- monoclinic (P21/c) ZrO2 with Y on 12.5% of the cation sites and compensating vacancies on 3.12% of the O sites, clamped to the polar phase's (001) plane at -2% biaxial strain, in its own lowest orientation, one quasi-random Zr28Y4O62 cell: r²SCAN+rVV10 (remark: not checked against measurements) average clamped static dielectric constant 18.5, static permittivity normal to the film at fixed strain, with its long axis along the film's normal and its twofold axis in the film's plane 16.4, average ion-clamped dielectric constant ε∞ 4.73, ε_min^S (static, smallest principal value) 16.2, intermediate principal value of the clamped static dielectric tensor 19.1, maximum principal value of the clamped static dielectric tensor (constant strain) 20.1
- rhodium aluminide (#221), vacancy-mediated migration of Mg, Rh-site substitutional–vacancy pair, vacancy also on the Rh site: r2SCAN (remark: this method missed its lab check; an upper bound) Ea for diffusion at constant cv 3.55 eV
- a shorted capacitor of wurtzite Al0.67Sc0.33N (0001) between Ru(0001) electrodes, 8 cation planes thick, ordered alloy with zigzag chains of the rarer cation, hcp Ru strained to fit the film, abrupt single-domain model, with 1 N added for each outermost cation at its top interface, polarized toward the top interface: LDA on r²SCAN+rVV10 geometries (remark: not checked against measurements) change in conduction band offset at the top electrode relative to the stoichiometric interface 0.22 eV
- isolated Sn adatom on clean β-Si3N4(0001): transition-state theory on HSE06//r²SCAN+rVV10 with r²SCAN+rVV10's prefactor (remark: the same calculation in r2SCAN+rVV10 missed its lab check on barriers; the surface is metastable, as it has a lower form) site-to-site jump frequency per path along the easiest direction at 25 °C 0.00015 s⁻¹, site-to-site jump frequency per path along the easiest direction at 100 °C 0.27 s⁻¹, site-to-site jump frequency per path along the easiest direction at 250 °C 1400 s⁻¹, site-to-site jump frequency per path along the easiest direction at 400 °C 160000 s⁻¹